DFT results

[r2SCAN] cubic Cu₄InLi (F-43m): enthalpy of formation = -0.10 eV per atom
[WC] tetragonal Ba₂ClInO₃ (P4/nmm) (remark: doubtful: it includes the strain energy of another functional's geometry): enthalpy of formation = -2.35 eV per atom
[SevenNet-0 (machine-learned potential)] trigonal FH₂K₃ (P-3m1): enthalpy of formation = -1.02 eV per atom
[r2SCAN] rhombohedral AlAuSe₂ (R-3m): enthalpy of formation = -0.62 eV per atom